{"formula": "Si(111), with one H on each top Si atom", "case": "etch step (*Si)3SiH + MeOH(g) → (*Si)3Si(OCH3) + H2(g) (MeOH replacing H), 1.15 nm² cell", "xc": "ωB97M-V//r2SCAN+rVV10 with a CCSD(T) cluster correction", "remark": "not checked against measurements", "E_ads before reaction (negative = bound) [eV]": -0.21, "energy of reaction between the separated reactants and the separated products [eV]": -0.68, "energy of the adsorbed product state with respect to the separated reactants [eV]": -0.75, "reaction energy of the product desorption step [eV]": 0.06}